At the DFT (r2SCAN) level, the (100) face of AuO₂Rb (space group Pmmm, no. 47) (remark: may be polar) shows a surface energy of 0.96 J/m².
At the DFT (r2SCAN) level, the (001) face of AlNOZn (space group I4₁md, no. 109) shows a surface energy of 1.07 J/m².
According to DFT (r2SCAN), the (103) face of AlBa₄La₄N₃O₂₁Ti₇ (space group P1, no. 1) has a surface energy of 1.20 J/m².
At the r2SCAN+rVV10 level, the (110) surface of chalcopyrite CdSiAs2 (space group I-42d) shows a surface energy of 0.76 J/m².